DFT results

Calculations on an interstitial O2 molecule in amorphous In-Zn oxide (In:Zn = 1:1) with DFT-HSE06 (remark: a learned potential made the glass; not checked against measurements, and a related check on crystals missed; the sites that gave a value needn't be typical) yield a standard deviation of the transition level ε(0/-1) over void-adjacent sites of 0.35 eV.

With HISS, we obtain for an interstitial O2 molecule in amorphous InGaZnO4 (cooled at 3 K/ps) (remark: a learned potential made the glass; not checked against measurements, and a related check on crystals missed) a standard deviation of the transition level ε(0/-2) over void-adjacent sites of 0.23 eV, a standard deviation of the transition level ε(0/-1) over void-adjacent sites of 0.29 eV and a standard deviation of the transition level ε(-1/-2) over void-adjacent sites of 0.25 eV.